Simulation summary

hexagonal YIrP (space group No. 194) | r2SCAN | calculated band gap 0.00 eV